Simulation summary

| Compound | Symmetry | Case | Theory | Remark | Result | experimental value |
|---|---|---|---|---|---|---|
| calcium selenate (CaSeO4) | I41/a | - | GGA-PBEsol | - | mean electron effective mass 0.54 electron masses | - |
| MgBeGe2P4 | I-4 | - | PET-OMat-S (machine-learned potential) | - | formation energy -0.26 eV per atom | - |
| wurtzite ZnTe | P63mc | +3% biaxial strain in the (11-20) plane, other dimensions held | AM05 | - | hole mass (harmonic mean over directions) 0.186 m_e | unstrained ZnTe (phase not stated): hole mass = 0.6 m_e (directional geometric average mass) |
| SnGe8C7 | P3m1 | - | MS1 | doubtful: it includes the strain energy of another functional's geometry | formation energy 0.76 eV per atom | - |
| Al3Co2Fe3 | R3m | - | PBEsol+DMFT | - | largest lasting moment of a d shell in the paramagnet 2.276 μB; largest instantaneous moment of a d shell 2.579 μB | - |
| MoNb | Pm-3m | - | r²SCAN | - | density of states within about 0.2 eV of the Fermi level 0.551 states/eV per atom; mean Fermi velocity 8.779 10⁵ m/s; energy relative to the Imm2 structure -30.66 meV/atom | - |
| Ga3Rh4Zr | R-3m | - | r²SCAN | - | volume 14.6 Å³ per atom | - |
| Nb2WCo5Ni4 | Pmm2 | - | GGA-PBEsol | - | computed band gap 0.00 eV | - |